Within DFT (PBE), the pyrite-type PdSb2 (001) surface (slab thickness = 9.7 Å) is found to have a DOS within ~0.2 eV of E_F of 0.437 states/eV per atom. Within DFT (PBE), the Y2GaSn2As (010) surface (Amm2) (slab thickness = 6.6 Å) is found to have a DOS within ~0.2 eV of E_F of 0.709 states/eV per atom. Within DFT (PBEsol), PtNiSi2 (Pmc2_1) is found to have a DOS within ~0.2 eV of E_F of 0.245 states/eV per atom. A (101) film of SrFe2As2 (about 8 Å thick) was studied in DFT-LDA (remark: doubtful), where its DOS within ~0.2 eV of E_F equals 0.917 states/eV per atom. Within r2SCAN meta-GGA, the Zr2Ga (100) surface (I4/mcm) (slab thickness = 6.6 Å) is found to have a DOS within ~0.2 eV of E_F of 1.157 states/eV per atom. the GdFeO3-type YTiO3 (001) surface (slab thickness = 7.8 Å) was studied in DFT (PBEsol), where its DOS within ~0.2 eV of E_F equals 0.592 states/eV per atom. Within DFT (PBEsol), the rocksalt ScSb (001) surface (slab thickness = 11.8 Å) is found to have a DOS within ~0.2 eV of E_F of 0.183 states/eV per atom. Within r2SCAN meta-GGA, the ordered NiGe0.5Si0.5 (010) surface (Pmc2_1) (slab thickness = 11.3 Å) is found to have a DOS within ~0.2 eV of E_F of 0.462 states/eV per atom. KHg2 (Imma) was studied in r2SCAN meta-GGA, where its DOS within ~0.2 eV of E_F equals 0.504 states/eV per atom. the PdNiGeSi (110) surface (Pmm2) (slab thickness = 4.7 Å) was studied in DFT (PBE), where its DOS within ~0.2 eV of E_F equals 0.337 states/eV per atom. Within PBE+SOC, a (111) film of In (about 10 Å thick, with Sr for the outermost In) (remark: doubtful) is found to have a DOS within ~0.2 eV of E_F of 0.807 states/eV per atom. A freestanding sheet of HfTiSe2Te2 (P2/m) (layer number N = 1) was studied in DFT-LDA (remark: doubtful: the k-mesh, or the interpolation on it, may be too coarse), where its DOS within ~0.2 eV of E_F equals 0.273 states/eV per atom. Within r2SCAN meta-GGA, the (100) surface of SiC (Ama2) (7.2 Å film) is found to have a DOS within ~0.2 eV of E_F of 0.170 states/eV per atom. Within r2SCAN meta-GGA, the IrCoCdSi (110) surface (P4mm) (slab thickness = 8.0 Å) is found to have a DOS within ~0.2 eV of E_F of 0.413 states/eV per atom, an electron spin polarization in an energy window around E_F of -10.45 % and a highest spin moment of any atom of 1.156 μB. the theta-TaN (11-20) surface (slab thickness = 4.4 Å) was studied in optB86b-vdW, where its DOS within ~0.2 eV of E_F equals 1.080 states/eV per atom. Fe3Sn (P6_3/mmc) was studied in DFT (PBE), where its DOS within ~0.2 eV of E_F equals 0.605 states/eV per atom, its electron spin polarization in an energy window around E_F equals -4.46 % and its highest spin moment of any atom equals 2.294 μB. As measured, Fe3Sn (P63/mmc) has an ordered moment of 2.27 μB (D0_19, for Fe, 77 K).